{"compound": "tetragonal CaY2Ga9", "space_group": "P4/mmm, tetragonal", "method": "r2SCAN meta-GGA", "mean Bader charge (Ca) [e]": 1.24, "mean Bader charge (Y) [e]": 1.49, "mean Bader charge (Ga) [e]": -0.47}
{"compound": "orthorhombic KCaCd2F8", "space_group": "Pmmm, orthorhombic", "method": "r2SCAN meta-GGA", "hole mass (along b) [m_e]": 2.9, "hole mass (along a) [m_e]": 4.2}
{"compound": "rhombohedral Cu6PS5Br", "space_group": "R3c, rhombohedral", "method": "r2SCAN meta-GGA", "electron density of states mass [m_e]": 0.56, "effective density of conduction states at 300 K [per cm³]": 1e+19, "distance to the next conduction band [eV]": 0.57, "hole mass [m_e]": 1.1, "hole density of states mass [m_e]": 2.0, "effective density of valence states at 300 K [per cm³]": 7.3e+19}
{"compound": "monoclinic Cd(HF)(AsF6)2", "space_group": "P21/c, monoclinic", "method": "r²SCAN shifted to the HSE06 gap", "refractive index at long wavelengths": 1.42, "electronic permittivity": 2.01, "refractive index at 589 nm": 1.43, "birefringence at long wavelengths": 0.015, "birefringence at 589 nm": 0.015, "Abbe number": 91}